Calculated properties

| Compound | Space group | Method | Remark | Result |
|---|---|---|---|---|
| cubic Al1 F6 K2 Na1 | Fm-3m, cubic | r2SCAN | - | energy of formation -3.47 eV/atom |
| trigonal Br2 Cl1 Cs3 | P-3m1, trigonal | LDA | - | mean electron mass 0.38 m_e |
| monoclinic Bi1 La1 Na2 S2 Se2 | P2/m, monoclinic | r²SCAN+D4 | doubtful: it includes the strain energy of another functional's geometry | energy of formation -1.48 eV/atom |
| orthorhombic As1 Cu1 S2 | Pnma, orthorhombic | HISS | - | theoretical band gap 1.45 eV |